Calculated properties

With PBEsol+D3(BJ), we obtain for Na$_{8}$Se$_{3}$O (Pm$\bar{3}$m) (remark: doubtful: it includes the strain energy of another functional's geometry) an enthalpy of mixing ΔH$_{mix}$ from the Fm$\bar{3}$m end members Na$_{2}$Se and Na$_{2}$O of 68.32 meV per atom.